Simulation summary

Within r2SCAN, Ti6NSe2 in C2/m is found to have an unscreened Drude plasma frequency ħω_p of 2.44 eV, a smallest principal value of unscreened ħω_p of 2.23 eV, a lowest-energy plasmon of 20.47 eV, a plasmonic figure of merit −ε′/ε″ at 633 nm of 0.06, a solar absorptance of an opaque sample of 42 % and a visible transmittance T_vis at a film thickness of 10 nm of 23 %.
C12H14N2O2S2 in P-1 was studied in r2SCAN+rVV10, where its ΔH_f equals -0.17 eV atom⁻¹.